First-principles data

1. La2YCu3O6 (space group No. 12), +1.5% (001) biaxial strain: HSE06 calculated E_gap 3.87 eV